diffusion Monte Carlo on cohesion (with LDA's fixed nodes) run on 3R-ZrCl2 (R3m) finished: DMC cohesive energy = 4.83 eV/atom
diffusion Monte Carlo on cohesion (with LDA's fixed nodes) run on anti-Ruddlesden-Popper Sr4Sb2O (I4/mmm) finished: DMC cohesive energy = 3.89 eV/atom